Simulation summary

formula & symmetry & functional & result \\
\hline
YMgGa & P$\bar{6}$2m & DFT-r2SCAN & −ε′/ε″ (300 nm) 0.42; R(300 nm) 48 %; daylight transmittance at a film thickness of 10 nm 18 %; absolute reflectance anisotropy between polarizations at 300 nm 1 points \\
sylvanite AgAuTe$_{4}$ & - & r²SCAN+rVV10 & −ε′/ε″ (300 nm) 0.15 \\